According to HSEsol, the monoclinic CoNi₂Se₄ (001) surface in C2/m (d_slab = 15.9 Å) has a calculated energy gap of 0.00 eV.
At the HISS level, neutral V_Co (site 1 of 2) in monoclinic MoRu₇Co₂ in Cm (periodic cell with 30 atoms) shows a density of states within about 0.4 eV of the Fermi energy of 0.689 states/eV per atom.